DFT results

Calculations on a metal with a share of the trapped electrons at an O vacancy holding one H (charge -1; with two electrons trapped on metals) in a-Ga-Zn-O (cation ratio Ga:Zn = 1:1) with LAK ΔSCF on r2SCAN geometries (remark: not checked against measurements; a learned potential made the glass; some sites include a lasting rearrangement of the glass) yield a 1σ scatter in ΔEB(Ga 2p) over 29 sites where the atom is Ga of 0.29 eV.